First-principles data

When an O atom (bonded to 4 Zn at 1.96 to 2.04 Å) in amorphous In-Ga-Zn oxide (In:Ga:Zn = 5:1:6) (defect-free, quenched sample 6) is calculated with HSE06 on r2SCAN geometries (remark: such values missed their lab check; a learned potential made the glass), the nuclear quadrupole coupling constant C_Q of ¹⁷O is -2.56 MHz.
When an O atom (bonded to 2 Ga and 1 Zn at 1.79 to 1.97 Å) (the lower in coupling of 2 such) in amorphous Ga-Zn oxide (Ga:Zn = 5:1) (defect-free, quenched sample 3) is calculated with r²SCAN (remark: such values missed their lab check; a learned potential made the glass), the nuclear quadrupole coupling constant C_Q of ¹⁷O is 4.71 MHz and the electric field gradient asymmetry parameter is 0.62.
When an O atom (bonded to 1 In and 2 Ga at 1.86 to 2.15 Å) in amorphous phase of In-Ga-Zn-O with 3:2:1 cation stoichiometry (defect-free, quenched sample 8) is calculated with HSE06 on r2SCAN geometries (remark: such values missed their lab check; a learned potential made the glass), the nuclear quadrupole coupling constant C_Q of ¹⁷O is 6.24 MHz.
We ran r²SCAN on an O atom (bonded to 3 In; 1.79 Å from the defect) at interstitial H (charge +1; as a hydroxyl; nearest metals Zn at 2.4 Å, In at 2.6 Å, In at 2.7 Å, In at 3.0 Å and In at 3.1 Å) in a-InZnO (In:Zn = 5:1) (remark: such values missed their lab check; a learned potential made the glass) and found that its nuclear quadrupole coupling constant C_Q of ¹⁷O is 4.02 MHz and its electric field gradient asymmetry parameter is 0.41.
When an O atom (bonded to 4 In; 3.08 Å from the defect) at interstitial H (charge -1; as a hydroxyl; nearest metals Ga at 2.3 Å, Ga at 2.5 Å, In at 2.5 Å, In at 3.2 Å and In at 3.2 Å) in a-InGaO (In:Ga = 1:1) is calculated with r²SCAN (remark: such values missed their lab check; a learned potential made the glass; metals trap two of the electrons, and in HSE06 such forms are almost never as stable as charge +1; includes a lasting rearrangement of the glass; the sign means little, as η is near 1), the nuclear quadrupole coupling constant C_Q of ¹⁷O is -2.99 MHz and the electric field gradient asymmetry parameter is 0.98.
We ran r²SCAN on an O atom (bonded to 2 Ga and 1 Zn at 1.83 to 1.88 Å) in amorphous phase of In-Ga-Zn-O with 1:4:1 cation stoichiometry (defect-free, quenched sample 4) (remark: such values missed their lab check; a learned potential made the glass) and found that its nuclear quadrupole coupling constant C_Q of ¹⁷O is 4.88 MHz and its electric field gradient asymmetry parameter is 0.45.
When an O atom (bonded to 1 In and 3 Ga; 3.48 Å from the defect) at interstitial H (charge +1; as a hydroxyl; nearest metals Ga at 2.3 Å, Ga at 2.5 Å, Ga at 2.6 Å, In at 2.8 Å and In at 2.9 Å) in a-InGaO (In:Ga = 1:2) is calculated with LAK on r2SCAN geometries (remark: such values missed their lab check; a learned potential made the glass), the nuclear quadrupole coupling constant C_Q of ¹⁷O is -1.98 MHz.
When an O atom (bonded to 3 In and 1 Zn; 3.27 Å from the defect) at an O vacancy holding two H (charge +2; as one H on metal and a hydroxyl; the missing O was bonded to 2 Ga and 1 Zn; nearest metals Ga at 1.8 Å, Zn at 1.9 Å, Ga at 2.8 Å, Ga at 3.2 Å and In at 3.5 Å) in amorphous phase of In-Ga-Zn-O with 10:1:1 cation stoichiometry is calculated with HSE06 on r2SCAN geometries (remark: such values missed their lab check; a learned potential made the glass), the nuclear quadrupole coupling constant C_Q of ¹⁷O is 1.76 MHz.
When an O atom (bonded to 3 Ga; 3.41 Å from the defect) at interstitial H (charge +1; as a hydroxyl; nearest metals Ga at 2.3 Å, Ga at 2.4 Å, Ga at 2.4 Å, Ga at 2.5 Å and Ga at 2.9 Å) in glassy Ga2O3 is calculated with LAK on r2SCAN geometries (remark: such values missed their lab check; a learned potential made the glass), the nuclear quadrupole coupling constant C_Q of ¹⁷O is 5.49 MHz.
When an O atom (bonded to 1 In, 1 Ga and 1 Zn; 2.66 Å from the defect) at an O vacancy holding one H (charge -1; as H on metal; the missing O was bonded to 1 Ga and 3 Zn; nearest metals Zn at 1.5 Å, Ga at 1.7 Å, Zn at 2.0 Å, Zn at 2.3 Å and Ga at 3.4 Å) in amorphous phase of In-Ga-Zn-O with 1:3:6 cation stoichiometry is calculated with LAK on r2SCAN geometries (remark: such values missed their lab check; a learned potential made the glass; metals trap two of the electrons, and in HSE06 such forms are almost never as stable as charge +1), the nuclear quadrupole coupling constant C_Q of ¹⁷O is 4.71 MHz.
When an O atom (bonded to 1 In, 1 Ga and 2 Zn; 2.50 Å from the defect) at an O vacancy with one H 2.4 Å away (charge -1; as H on metal; the missing O was bonded to 2 Ga and 1 Zn; the metals nearest to the vacant site are Zn at 1.4 Å, Ga at 1.4 Å, Ga at 2.0 Å, Zn at 3.4 Å and Zn at 3.7 Å) in amorphous InGaZnO4 (cooled at 3 K/ps) is calculated with HSE06 on r2SCAN geometries (remark: such values missed their lab check; a learned potential made the glass; it may ionize in a larger cell; metals trap two of the electrons, and in HSE06 such forms are almost never as stable as charge +1), the nuclear quadrupole coupling constant C_Q of ¹⁷O is 2.07 MHz.
When an O atom (bonded to 2 In and 2 Ga; 2.83 Å from the defect) at interstitial H (charge -1; as H on metal; nearest metals Ga at 1.7 Å, In at 2.3 Å, Ga at 2.9 Å, Ga at 3.2 Å and In at 3.3 Å) in a-InGaO (In:Ga = 3:1) is calculated with HSE06 on r2SCAN geometries (remark: such values missed their lab check; a learned potential made the glass; usually not the lowest form at this charge), the nuclear quadrupole coupling constant C_Q of ¹⁷O is 4.13 MHz.
When an O atom (bonded to 3 Ga; 3.07 Å from the defect) at an O vacancy (charge +2; the missing O was bonded to 2 Ga and 1 Zn; nearest metals Zn at 2.2 Å, Ga at 2.7 Å, Ga at 3.3 Å, Ga at 3.5 Å and Zn at 3.5 Å) in amorphous Ga-Zn oxide (Ga:Zn = 2:1) is calculated with r²SCAN (remark: such values missed their lab check; a learned potential made the glass), the nuclear quadrupole coupling constant C_Q of ¹⁷O is 5.03 MHz and the electric field gradient asymmetry parameter is 0.17.
We ran r²SCAN on an O atom (bonded to 4 Zn; 3.01 Å from the defect) at an O vacancy holding one H (charge -1; as H on metal; the missing O was bonded to 2 In and 2 Zn; nearest metals Zn at 1.9 Å, In at 1.9 Å, Zn at 2.4 Å, In at 2.6 Å and Zn at 3.0 Å) in amorphous In-Zn oxide (In:Zn = 1:2) (remark: such values missed their lab check; a learned potential made the glass; it may ionize in a larger cell; metals trap two of the electrons, and in HSE06 such forms are almost never as stable as charge +1) and found that its nuclear quadrupole coupling constant C_Q of ¹⁷O is -3.75 MHz and its electric field gradient asymmetry parameter is 0.80.
We ran r²SCAN on an O atom (bonded to 1 Ga and 2 Zn; 3.47 Å from the defect) at an O vacancy (charge 0; the missing O was bonded to 4 Zn; nearest metals Zn at 1.8 Å, Zn at 1.8 Å, Zn at 1.9 Å, Zn at 3.0 Å and Ga at 3.3 Å) in a-GaZnO (Ga:Zn = 1:1) (remark: such values missed their lab check; a learned potential made the glass) and found that its nuclear quadrupole coupling constant C_Q of ¹⁷O is 3.80 MHz and its electric field gradient asymmetry parameter is 0.76.
When an O atom (bonded to 4 Zn; 3.52 Å from the defect) at an O vacancy holding one H (charge -1; as H on metal; the missing O was bonded to 4 Zn; nearest metals Zn at 1.6 Å, Zn at 1.8 Å, Zn at 1.8 Å, Zn at 2.5 Å and Zn at 3.4 Å) in a-GaZnO (Ga:Zn = 1:5) is calculated with r²SCAN (remark: such values missed their lab check; a learned potential made the glass; metals trap two of the electrons, and in HSE06 such forms are almost never as stable as charge +1), the nuclear quadrupole coupling constant C_Q of ¹⁷O is 2.45 MHz and the electric field gradient asymmetry parameter is 0.70.
When an O atom (neighbours Zn at 1.90 Å (which has 4 O), Zn at 1.94 Å (4 O), Zn at 1.98 Å (4 O), Zn at 2.25 Å (5 O); 2.56 Å from the defect) at interstitial H (charge -1; as H on metal; nearest metals In at 1.8 Å, Zn at 2.5 Å, Zn at 2.6 Å, Zn at 2.7 Å and Zn at 3.2 Å) in a-InZnO (In:Zn = 1:3) is calculated with HSE06 on r2SCAN geometries (remark: such values missed their lab check; a learned potential made the glass; usually not the lowest form at this charge), the nuclear quadrupole coupling constant C_Q of ¹⁷O is 2.73 MHz and the electric field gradient asymmetry parameter is 0.72.
When an O atom (bonded to 1 In, 1 Ga and 1 Zn; 3.61 Å from the defect) at interstitial H (charge -1; as H on metal; nearest metals Ga at 1.6 Å, In at 1.9 Å, Ga at 2.9 Å, In at 3.3 Å and Ga at 3.4 Å) in amorphous phase of In-Ga-Zn-O with 2:3:1 cation stoichiometry is calculated with HSE06 on r2SCAN geometries (remark: such values missed their lab check; a learned potential made the glass; usually not the lowest form at this charge; includes a lasting rearrangement of the glass), the nuclear quadrupole coupling constant C_Q of ¹⁷O is 6.19 MHz.
We ran LAK on r2SCAN geometries on an O atom (bonded to 2 In, 1 Ga and 1 Zn; 3.78 Å from the defect) at an O vacancy (charge 0; the missing O was bonded to 3 In; nearest metals In at 1.5 Å, In at 2.3 Å, In at 2.8 Å, In at 3.8 Å and In at 3.9 Å) in amorphous phase of In-Ga-Zn-O with 4:1:1 cation stoichiometry (remark: such values missed their lab check; a learned potential made the glass; includes a lasting rearrangement of the glass) and found that its nuclear quadrupole coupling constant C_Q of ¹⁷O is -2.88 MHz.
We ran LAK on r2SCAN geometries on an O atom (neighbours Zn at 1.95 Å (which has 4 O), Zn at 1.99 Å (4 O), Zn at 2.05 Å (4 O), Ga at 2.14 Å (4 O); 2.55 Å from the defect) at an O vacancy holding one H (charge +1; as H on metal; the missing O was bonded to 2 In, 1 Ga and 1 Zn; nearest metals Ga at 1.7 Å, In at 2.2 Å, In at 2.5 Å, Zn at 2.5 Å and Ga at 3.2 Å) in amorphous phase of In-Ga-Zn-O with 2:1:3 cation stoichiometry (remark: such values missed their lab check; a learned potential made the glass; the sign means little, as η is near 1) and found that its nuclear quadrupole coupling constant C_Q of ¹⁷O is -1.29 MHz and its electric field gradient asymmetry parameter is 0.97.
We ran HSE06 on r2SCAN geometries on an O atom (bonded to 2 In and 2 Zn; to 2 In and 1 Zn without the defect; 2.66 Å from the defect) at an O vacancy with one H 3.4 Å away (charge -1; as H on metal; the missing O was bonded to 3 In and 1 Zn; the metals nearest to the vacant site are Ga at 1.6 Å, In at 1.7 Å, In at 2.4 Å, Zn at 3.0 Å and In at 3.6 Å) in amorphous phase of In-Ga-Zn-O with 2:1:1 cation stoichiometry (remark: such values missed their lab check; a learned potential made the glass; metals trap two of the electrons, and in HSE06 such forms are almost never as stable as charge +1) and found that its nuclear quadrupole coupling constant C_Q of ¹⁷O is -3.05 MHz.
We ran LAK on r2SCAN geometries on an O atom (bonded to 2 In and 2 Ga; 3.48 Å from the defect) at interstitial H (charge -1; as a hydroxyl; nearest metals Ga at 2.2 Å, Ga at 2.3 Å, Ga at 2.3 Å, Ga at 2.6 Å and Ga at 2.7 Å) in a-InGaO (In:Ga = 1:5) (remark: such values missed their lab check; a learned potential made the glass; metals trap two of the electrons, and in HSE06 such forms are almost never as stable as charge +1; includes a lasting rearrangement of the glass) and found that its nuclear quadrupole coupling constant C_Q of ¹⁷O is 1.25 MHz.
When an O atom (bonded to 4 In; 3.01 Å from the defect) (the lower in coupling of 2 such) at an O vacancy holding one H (charge +1; as H on metal; the missing O was bonded to 4 In; nearest metals In at 2.3 Å, In at 2.4 Å, In at 2.5 Å, In at 2.5 Å and In at 3.0 Å) in amorphous In2O3 is calculated with HSE06 on r2SCAN geometries (remark: such values missed their lab check; a learned potential made the glass; the sign means little, as η is near 1), the nuclear quadrupole coupling constant C_Q of ¹⁷O is -0.67 MHz.
We ran r²SCAN on an O atom (bonded to 1 In and 3 Zn at 1.91 to 2.06 Å) in amorphous phase of In-Ga-Zn-O with 2:1:2 cation stoichiometry (defect-free, quenched sample 6) (remark: such values missed their lab check; a learned potential made the glass) and found that its nuclear quadrupole coupling constant C_Q of ¹⁷O is 2.87 MHz and its electric field gradient asymmetry parameter is 0.76.
When an O atom (bonded to 1 In, 1 Ga and 2 Zn; 2.93 Å from the defect) at an O vacancy holding one H (charge -1; as H on metal; the missing O was bonded to 1 In, 1 Ga and 2 Zn; nearest metals Ga at 1.9 Å, Zn at 2.1 Å, In at 2.4 Å, Zn at 2.6 Å and In at 3.3 Å) in amorphous phase of In-Ga-Zn-O with 1:1:4 cation stoichiometry is calculated with LAK on r2SCAN geometries (remark: such values missed their lab check; a learned potential made the glass; it may ionize in a larger cell; metals trap two of the electrons, and in HSE06 such forms are almost never as stable as charge +1), the nuclear quadrupole coupling constant C_Q of ¹⁷O is -2.42 MHz.
When an O atom (bonded to 3 In and 1 Ga at 1.89 to 2.29 Å) in amorphous In-Ga-Zn oxide (In:Ga:Zn = 3:1:1) (defect-free, quenched sample 6) is calculated with HSE06 on r2SCAN geometries (remark: such values missed their lab check; a learned potential made the glass; the sign means little, as η is near 1), the nuclear quadrupole coupling constant C_Q of ¹⁷O is -2.33 MHz.
We ran HSE06 on r2SCAN geometries on an O atom (bonded to 3 Ga and 1 Zn at 1.85 to 2.14 Å) in amorphous phase of In-Ga-Zn-O with 1:2:1 cation stoichiometry (defect-free, quenched sample 7) (remark: such values missed their lab check; a learned potential made the glass) and found that its nuclear quadrupole coupling constant C_Q of ¹⁷O is -2.45 MHz.
We ran r²SCAN on an O atom (bonded to 4 Zn at 1.88 to 1.99 Å) in a-InZnO (In:Zn = 1:5) (defect-free, quenched sample 5) (remark: such values missed their lab check; a learned potential made the glass) and found that its nuclear quadrupole coupling constant C_Q of ¹⁷O is -1.61 MHz and its electric field gradient asymmetry parameter is 0.59.
When an O atom (bonded to 1 In and 2 Ga; 3.76 Å from the defect) at an O vacancy (charge 0; the missing O was bonded to 2 Ga and 1 Zn; nearest metals Ga at 1.5 Å, Ga at 1.6 Å, Zn at 1.9 Å, Ga at 3.5 Å and Zn at 3.5 Å) in amorphous phase of In-Ga-Zn-O with 1:3:2 cation stoichiometry is calculated with LAK on r2SCAN geometries (remark: such values missed their lab check; a learned potential made the glass), the nuclear quadrupole coupling constant C_Q of ¹⁷O is 4.76 MHz.
When an O atom (bonded to 1 In and 2 Zn; 3.88 Å from the defect) at interstitial H (charge -1; as a hydroxyl; nearest metals Zn at 2.6 Å, Zn at 2.6 Å, In at 2.6 Å, In at 2.6 Å and Ga at 2.7 Å) in amorphous phase of In-Ga-Zn-O with 5:1:3 cation stoichiometry is calculated with LAK on r2SCAN geometries (remark: such values missed their lab check; a learned potential made the glass; metals trap two of the electrons, and in HSE06 such forms are almost never as stable as charge +1; includes a lasting rearrangement of the glass), the nuclear quadrupole coupling constant C_Q of ¹⁷O is 4.10 MHz.
We ran LAK on r2SCAN geometries on an O atom (bonded to 2 In and 1 Zn; 3.48 Å from the defect) at an O vacancy (charge 0; the missing O was bonded to 3 In and 1 Zn; nearest metals In at 1.6 Å, In at 2.1 Å, In at 2.4 Å, Zn at 2.7 Å and In at 3.7 Å) in a-InZnO (In:Zn = 2:1) (remark: such values missed their lab check; a learned potential made the glass; it may ionize in a larger cell) and found that its nuclear quadrupole coupling constant C_Q of ¹⁷O is 4.11 MHz.